Simulation summary

1. RhLiH3 [#221]: DFT (PBEsol) total magnetic moment per atom 0.00 μB per atom
2. KCaPt6B2 [P6/mmm]: r2SCAN meta-GGA total magnetic moment per atom 0.00 μB per atom
3. Ti5Sn3S [P63/mcm]: r2SCAN meta-GGA total magnetic moment per atom 0.00 μB per atom
4. Lu2S [#164]: r2SCAN meta-GGA (remark: the magnetic order is undecided) total magnetic moment per atom 0.23 μB per atom
5. CdSbSe2I [#12]: r2SCAN+rVV10 total magnetic moment per atom 0.00 μB per atom
6. Mg2NF [#141]: r2SCAN+D3 total magnetic moment per atom 0.00 μB per atom
7. cubic KBH4 [F-43m]: r2SCAN meta-GGA total magnetic moment per atom 0.00 μB per atom
8. SrGa2As2 [P63/mmc]: r2SCAN meta-GGA total magnetic moment per atom 0.00 μB per atom
9. NaIO3 [R3c]: r2SCAN meta-GGA total magnetic moment per atom 0.00 μB per atom
10. MoGa3Ge [R-3m]: r2SCAN meta-GGA total magnetic moment per atom 0.00 μB per atom
11. FrB3O5 [#15]: r2SCAN meta-GGA total magnetic moment per atom 0.00 μB per atom
12. CaCu5-type Cu5La [#191]: r2SCAN meta-GGA total magnetic moment per atom 0.00 μB per atom
13. Co3HfB2 [#191]: DFT (PBEsol) total magnetic moment per atom 0.00 μB per atom
14. Tl3Hg4Pd2Pr [#38]: DFT (PBEsol) (remark: 4f moments left out) total magnetic moment per atom 0.00 μB per atom
15. LaOBr [P4/nmm]: r2SCAN+rVV10 total magnetic moment per atom 0.00 μB per atom
16. olivine-type sodium tetrafluoroberyllate: r2SCAN meta-GGA total magnetic moment per atom 0.00 μB per atom
17. Pb3Ti2O7 [Imm2]: r2SCAN meta-GGA total magnetic moment per atom 0.00 μB per atom
18. ZnBa2Si3 [#44]: r2SCAN+rVV10 total magnetic moment per atom 0.00 μB per atom
19. Li3Ce3BeB2 [P-62m]: r2SCAN meta-GGA total magnetic moment per atom 0.00 μB per atom
20. Ti2B2N [R-3m]: r2SCAN+rVV10 total magnetic moment per atom 0.00 μB per atom
21. TlAu3K2Sb2 [#160]: DFT (PBEsol) total magnetic moment per atom 0.00 μB per atom
22. In2TaBrF6 [P-3]: r2SCAN+rVV10 total magnetic moment per atom 0.00 μB per atom
23. Sb2O5C [#20]: r2SCAN+rVV10 total magnetic moment per atom 0.00 μB per atom
24. C2ON2 [#63]: r2SCAN+rVV10 total magnetic moment per atom 0.00 μB per atom
25. Th2BeAl2Si [Imm2]: r2SCAN meta-GGA total magnetic moment per atom 0.00 μB per atom
26. BeLi2SiS4 [#111]: r2SCAN meta-GGA total magnetic moment per atom 0.00 μB per atom
27. ThC2 (thorium dicarbide) [#152]: r2SCAN+rVV10 total magnetic moment per atom 0.00 μB per atom
28. V3TaH4 [#12]: DFT (PBEsol) total magnetic moment per atom 0.00 μB per atom
29. Cr2NiSe2S2 [#12]: r2SCAN meta-GGA total magnetic moment per atom 0.00 μB per atom
30. WTiO5 [#63]: r2SCAN meta-GGA total magnetic moment per atom 0.00 μB per atom
31. CrScB4 [#191]: r2SCAN meta-GGA total magnetic moment per atom 0.00 μB per atom
32. In2Zn4O7 [#194]: r2SCAN meta-GGA total magnetic moment per atom 0.00 μB per atom